When the (10-11) hexagonal TmFe2Al surface [P6_3/mmc, #194] is calculated with r²SCAN, the E_surf is 1.8 J m-2.
We ran r²SCAN on the (10-10) hexagonal Hf4GaAlC2 surface [P-6m2, #187] and found that its E_surf is 2.0 J m-2.
When the (11-20) surface of CaZn4Te5 [P3m1] is calculated with r2SCAN+rVV10, the E_surf is 0.3 J m-2.
We ran r2SCAN+rVV10 on the (112) tetragonal BaLa2ZnO5 surface [I4/mcm, #140] and found that its E_surf is 1.2 J m-2.
When the (110) monoclinic BeGeAsP surface [Cc, #9] is calculated with r²SCAN, the E_surf is 1.1 J m-2.
We ran r2SCAN+rVV10 on the (010) triclinic Ag2CdGeTeSe3 surface [P1, #1] (remark: may be polar) and found that its E_surf is 0.4 J m-2.
We ran r2SCAN+rVV10 on the (001) surface of Ca2CdZn2Se5 [I-4m2] (remark: may be polar) and found that its E_surf is 1.7 J m-2.
We ran r²SCAN on the (211) A15 Mo3Ge surface and found that its E_surf is 2.5 J m-2.